Simulation summary

Compound & Symmetry & System & Theory & Formation energy [eV/atom] \\
\hline
orthorhombic BaCuLaTe3 & Cmcm & - & HSEsol & -1.54 \\
CsTbCdSe3 & Cmcm & - & r²SCAN & -1.62 \\
cubic La2LiMg & Fm-3m & - & r²SCAN & 0.00 \\
KLu2InTe4 & C2/m & - & HSEsol & -1.30 \\
Pt2RhSi & P4/mmm & no spin & r²SCAN & -0.40 \\
tetragonal GeLi4S4 & I-42m & - & r²SCAN & -1.14 \\
rhombohedral F12Mn5 & R-3 & - & r2SCAN+U & -2.84 \\
rhombohedral AsF3 & R3c & - & r2SCAN+D4 & -2.25 \\
monoclinic CuF6MnTl & C2/c & - & r²SCAN & -2.33 \\
NiPd2Pt & I4/mmm & - & GGA-PBE & 0.00 \\
TaNiBe & Imma & - & r²SCAN & -0.28 \\
rhombohedral RhS3Sc & R-3 & - & r²SCAN & -1.37 \\
Eu2RuH6 & Fm-3m & - & r²SCAN & -0.68 \\
monoclinic FeKSe5Ti2 & P21/m & - & r²SCAN & -1.15 \\
cubic HgNY3 & Pm-3m & - & r²SCAN & -1.09 \\
monoclinic AsK2O5V & Pm & - & r²SCAN & -2.14 \\